Simulation summary

HSE12 run on Ga3PdSc4(110) slab in #123, 7.0-Å-thick slab finished: electronic density of states near the Fermi level (within about 0.2 eV) = 0.601 states/eV per atom
optB88-vdW run on TiNb2Ga2 in P4/mbm, (101) surface, 12.4 Å film finished: electronic density of states near the Fermi level (within about 0.2 eV) = 0.820 states/eV per atom
DFT (r2SCAN) run on As2GdNi4(100) slab in #136, 14.4-Å-thick slab finished: electronic density of states near the Fermi level (within about 0.2 eV) = 0.796 states/eV per atom, spin polarization P close to the Fermi level = -12.13 %, largest atomic spin magnetic moment = 7.129 μ_B
r2SCAN+rVV10 run on CoNi2Zn in I4/mmm finished: electronic density of states near the Fermi level (within about 0.2 eV) = 0.844 states/eV per atom, mean Fermi velocity ⟨v_F⟩ = 2.825 10⁵ m/s, spin polarization P close to the Fermi level = -68.47 %, largest atomic spin magnetic moment = 1.981 μ_B
DFT (r2SCAN) run on TaMoSi2C4 in P3m1 finished: electronic density of states near the Fermi level (within about 0.2 eV) = 0.396 states/eV per atom
BEEF-vdW run on RuNi3Cu2 in P3m1, (11-20) surface, 7.6 Å film finished: electronic density of states near the Fermi level (within about 0.2 eV) = 1.277 states/eV per atom, spin polarization P close to the Fermi level = -45.44 %, largest atomic spin magnetic moment = 0.724 μ_B
hybrid DFT (HSE06) run on Cr3V5(110) slab in #123, 8.2-Å-thick slab finished: electronic density of states near the Fermi level (within about 0.2 eV) = 0.656 states/eV per atom
DFT (LDA) run on Ge2NSc2Ti2 in #139 finished: electronic density of states near the Fermi level (within about 0.2 eV) = 0.784 states/eV per atom
DFT (PBEsol) run on Ga2Ni2Sr(101) slab in #139, 11.5-Å-thick slab finished: electronic density of states near the Fermi level (within about 0.2 eV) = 0.571 states/eV per atom
DFT (PBEsol) run on MnFe3Co in Imm2, (100) surface, 3.6 Å film (remark: doubtful) finished: electronic density of states near the Fermi level (within about 0.2 eV) = 1.157 states/eV per atom, spin polarization P close to the Fermi level = -43.20 %, largest atomic spin magnetic moment = 3.601 μ_B
DFT (PBEsol) run on Ti(10-11) slab in #191, 6.8-Å-thick slab finished: electronic density of states near the Fermi level (within about 0.2 eV) = 1.827 states/eV per atom
DFT (PBEsol) run on Ag3LiO6Ru2(010) slab in #12, 13.3-Å-thick slab (remark: doubtful: the cell isn't fully relaxed) finished: electronic density of states near the Fermi level (within about 0.2 eV) = 0.421 states/eV per atom, spin polarization P close to the Fermi level = -36.52 %, largest atomic spin magnetic moment = 1.065 μ_B
hybrid DFT (HSE06) run on CuNi2Ti(001) slab in #59, 8.7-Å-thick slab finished: electronic density of states near the Fermi level (within about 0.2 eV) = 0.478 states/eV per atom
OFR2 run on Pd3In in P63/mmc finished: electronic density of states near the Fermi level (within about 0.2 eV) = 0.811 states/eV per atom
DFT (PBEsol) run on CuGeHf2(110) slab in #11, 9.0-Å-thick slab finished: electronic density of states near the Fermi level (within about 0.2 eV) = 1.113 states/eV per atom
r2SCAN+D4 run on Au4Zn in R-3m finished: electronic density of states near the Fermi level (within about 0.2 eV) = 0.277 states/eV per atom
BEEF-vdW run on AuO3Ra2(100) slab in #71, 7.7-Å-thick slab finished: electronic density of states near the Fermi level (within about 0.2 eV) = 0.221 states/eV per atom
DFT (r2SCAN) run on Mg2RhAl3 in P63/mmc, (10-10) surface, 13.6 Å film finished: electronic density of states near the Fermi level (within about 0.2 eV) = 0.391 states/eV per atom
HISS run on Ta4Al2CN in P-3m1, (11-20) surface, 4.5 Å film finished: electronic density of states near the Fermi level (within about 0.2 eV) = 0.346 states/eV per atom
AM05 run on C3Mo2Ta2 in #12 finished: electronic density of states near the Fermi level (within about 0.2 eV) = 0.416 states/eV per atom
HSE12s run on Al4Pt2Rh in #166 finished: electronic density of states near the Fermi level (within about 0.2 eV) = 0.115 states/eV per atom
vdW-DF3-opt1 run on Ag2Au3In4 in #156 (remark: doubtful) finished: electronic density of states near the Fermi level (within about 0.2 eV) = 0.350 states/eV per atom
DFT (PBEsol) run on B2 ScZn(110) slab, 11.7-Å-thick slab finished: electronic density of states near the Fermi level (within about 0.2 eV) = 1.034 states/eV per atom
HSE12 run on AlB2-type B2Y(10-11) slab, 6.8-Å-thick slab finished: electronic density of states near the Fermi level (within about 0.2 eV) = 0.268 states/eV per atom